Calculated properties

Task: estimate the r2SCAN+U result for Na$_{10}$Co$_{4}$O$_{9}$ (P-1).
Answer: second-order elastic constant C$_{11}$ 91.8 GPa, second-order elastic constant C$_{12}$ 39.2 GPa, second-order elastic constant C$_{13}$ 44.8 GPa, second-order elastic constant C$_{22}$ 98.3 GPa, second-order elastic constant C$_{23}$ 35.3 GPa and second-order elastic constant C$_{33}$ 82.4 GPa

Task: estimate the r2SCAN+rVV10 result for Ba$_{8}$Rh$_{2}$N (C2/m).
Answer: density of states at the Fermi energy 0.62 per eV per atom

Q: What does DFT (r2SCAN) give for Ba2Ag5In3 (Ibam)?
A: The principal EFG component V$_{zz}$ at the Ba site is 2.70 ×10²¹ V/m², the EFG asymmetry parameter η at the Ba site is 0.03, the size of the Ba NMR quadrupolar coupling C$_{Q}$ is 15.4 MHz and the highest pure quadrupole resonance frequency of barium is 7.72 MHz.

Q: What does DFT (r2SCAN) give for Y$_{2}$Rh$_{5}$CuSi$_{2}$ (P4/mbm)?
A: The CIELAB lightness is 80, the a* (CIELAB colour) is 1, the CIELAB yellow-blue coordinate b* is 10 and the C*$_{ab}$ is 10.

Q: What does r2SCAN shifted to the HSE06 gap with spin–orbit coupling give for Pb2BrF3 (C2/m)?
A: The refractive index in the long-wavelength limit is 2.03, the electronic part of the relative permittivity (ε$_{el}$) is 4.12, the refractive index n (λ = 589 nm) is 2.10, the birefringence Δn at long wavelengths is 0.095, the refractive-index anisotropy at 589 nm is 0.113 and the constringence is 19.

Q: What does DFT (r2SCAN) give for HgCd$_{4}$F$_{10}$ (R-3m)?
A: The average volume of mercury atoms by Bader partitioning is 17.0 Å3, the average volume of cadmium atoms by Bader partitioning is 13.7 Å3 and the average volume of fluorine atoms by Bader partitioning is 12.7 Å3.

Q: What does DFT (r2SCAN) give for Co$_{2}$GeAs (P2$_{1}$/c)?
A: The Re ε$_{r}$ at 633 nm wavelength is 4.8 and the ε$_{2}$ at 633 nm is 19.

Task: estimate the DFT (r2SCAN) result for Sc3Se2 (R-3m).
Answer: density of states at the Fermi energy 0.50 per eV per atom